crystal & space group & case & functional & remark & result \\
\hline
Ba4ZrSnO8 & Cmmm & - & DFT (PBEsol) & - & volume 16 Å^3/atom \\
YHSe2 & Pmn21 & - & r²SCAN+D3(BJ) & - & heat of formation -1.4 eV/atom \\
Fe2ZnGaAl2 & Amm2 & - & DFT (PBEsol) & - & energy of mixing ΔE$_{mix}$ (reference states: FeGaAl and FeZnAl, both in space group I4mm) 6.504 meV/atom \\
AuBi & Cmcm, orthorhombic & - & DFT-LDA & - & min. optical phonon freq. at Γ (imag. as negative) 50.99 1/cm \\
SrMgSe$_{2}$ & R$\bar{3}$m, rhombohedral & - & PET-OMat-S (machine-learned potential) & - & volume 26 Å^3/atom \\
MgTaIr$_{2}$ & Pmmm, orthorhombic & - & MS-B86bl & - & heat of formation -0.5 eV/atom \\
Pb$_{2}$SeTe & P$\bar{3}$m1, trigonal & - & DFT (PBEsol) & without LO-TO splitting & highest optical phonon frequency at Γ 124 1/cm \\
V$_{3}$P & Pm$\bar{3}$n, cubic & - & DFT (r2SCAN) & - & electron-phonon resistivity at 300 K 54 μΩ-cm \\
Ta$_{3}$TiN$_{2}$ & P3m1, trigonal & - & DFT (PBEsol) & - & heat of formation -1.1 eV/atom \\
Ni$_{3}$SnN & Pm$\bar{3}$m, cubic & - & HISS & - & volume 11 Å^3/atom \\
NaCl-type InP & - & uniaxial [111] strain of -1.5% & DFT (PBEsol) & - & density of states within about 0.2 eV of the Fermi energy 0.524 states/eV per atom; ⟨v$_{F}$⟩ 7.473 10⁵ m/s; energy relative to the unstrained structure 1.378 meV/atom; uniaxial stress (+ tensile, − compressive) -1.386 GPa \\
YFe$_{2}$P$_{2}$ & I4/mmm, tetragonal & - & DFT (PBEsol) & without LO-TO splitting & highest optical phonon frequency at Γ 428 1/cm \\
CoSi & Immm, orthorhombic & lattice fixed to that of RuSi & DFT (r2SCAN) & - & net magnetization 0.3 Bohr magnetons per atom \\
SrMgCu2 & R-3m & - & BEEF-vdW & - & ρ$_{0λ}$ within the basal plane 10.28 10⁻¹⁶ Ω m²; c-axis resistivity–mean free path product 20.21 10⁻¹⁶ Ω m² \\
Mn$_{2}$Ge & P6$_{3}$/mmc, hexagonal & +4.5% shear, axes [0001] and [11$\bar{2}$0] & OFR2 & - & net magnetization 1.5 Bohr magnetons per atom \\
TaPtTl & F-43m & - & DFT (PBEsol) & - & ν$_{VRH}$ 0.349; longitudinal wave speed c$_{L}$ in a polycrystal 3.962 km s⁻¹; shear sound speed (polycrystalline) 1.909 km s⁻¹; Θ$_{D}$ (elastic) 234.2 K \\